Simulation summary

When zinc-site titanium in zinc telluride in #216 (substituted fraction x = 1/16) is calculated with r2SCAN meta-GGA, the net spin moment of the cell is 2 μB and the largest spin moment on one atom is 1.631 μB.
When platinum-site gold (next to 12 Pt) in CuPt7 in #225 (substituted fraction x = 1/28) is calculated with BEEF-vdW, the substitution energy is 0.49 eV.
When barium-site rubidium (12-fold site) in IrSr6Ba8 in #148 (substituted fraction x = 1/16) is calculated with r2SCAN meta-GGA, the substitution energy is 0.33 eV.
We ran AM05 on NbTa4CN4 in #156 and found that its density of states within about 0.4 eV of the Fermi level is 0.317 states/eV per atom.